| Crystal | Symmetry | Case | Theory | Result | measured |
|---|---|---|---|---|---|
| Mg4Hg11CoS16 | I-42m | - | DFT-HSE06 | calculated VBM–CBM gap 1.57 eV | - |
| Ir5Pd | Cmmm | - | DFT-r2SCAN | magnetic moment 0.00 μB/atom | - |
| β-FeSi2 | - | - | r2SCAN+rVV10 | elongation of the equilibrium crystal habit 1.02; ECS flatness 1.03; fractional area of the dominant set of symmetry-equivalent faces on the Wulff polyhedron 32 %; average surface energy γ_avg of the Wulff particle 2.324 J/m^2; formation energy E_f of 5 nm NPs -0.077 eV/atom; Wulff shape sphericity Ψ 0.92 | - |
| Sr2IrAl | Amm2 | (001) slab | DFT-r2SCAN | E_surf 0.37 J/m^2 | - |
| Pt5TlAs | P4/mmm | - | DFT-PBEsol | density ρ 18.08 g/cm^3; energy relative to competing phases 27 meV/atom; total density of states (TDOS) at E_F 0.17 per eV per atom | - |
| Sr19Al9N9 | C2/m | - | r2SCAN+rVV10 | volume per atom 25.7 Å3/atom | - |
| Fe3Pd5 | Cmmm | - | DFT-r2SCAN | maximum magnetic moment on an individual atom 3.44 Bohr magnetons; magnetization 1.20 T; magnitude of the spin polarization at the Fermi level 56 %; energy of the lowest non-ferromagnetic order relative to the ferromagnetic state 24 meV per magnetic atom | - |
| α-CsSO2F | - | - | r2SCAN+rVV10 | m*_DOS,e 8.92 mₑ; valence-band DOS effective mass 8.15 mₑ; minimum energy separation to the next conduction band for states near the CBM 0.00 eV; smallest principal value of the conduction-band effective mass tensor 2.24 mₑ; effective electron mass m_n* in the direction of largest mass 11.67 mₑ; energy of the lowest opposite-spin conduction state above the conduction band minimum 0.00 eV | - |
| LaYO2 | R-3m | neutral vacancy on the oxygen sublattice, O-rich chemical potentials | DFT-r2SCAN | energy of formation 6.79 eV | - |
| Ca3ZnAl4O10 | Pca21 | - | DFT-r2SCAN | density ρ 3.28 g/cm^3; energy relative to competing phases 9 meV/atom; cohesive energy per atom 5.93 eV/atom | - |
| beta-Sn | I41/amd | - | r2SCAN+rVV10 | density ρ 7.27 g/cm^3; cohesive energy per atom 3.39 eV/atom; total density of states (TDOS) at E_F 0.429 per eV per atom | density = 7.3 g/cm³ (white tin (β, body-centred tetragonal)), cohesive energy = 3.13 eV per atom (white tin, heat of sublimation) |
| Pb3TiO5 | P21/m | - | DFT-HSE06 | calculated VBM–CBM gap 2.78 eV | - |
| Sc2SiSe | Cmcm | - | DFT-r2SCAN | G-modulus 63 GPa; E-modulus 154 GPa | - |
| MgNb2O6 | P21/c | (100) slab | DFT-r2SCAN | E_surf 1.07 J/m^2 | - |
| PbI2 | P-3m1 | - | HSE06+D3 | calculated VBM–CBM gap 2.80 eV | band gap = 2.5 eV |
| rock-salt LaSb | Fm-3m | - | DFT-PBEsol | bulk modulus B 57 GPa | bulk modulus = 71.5 GPa |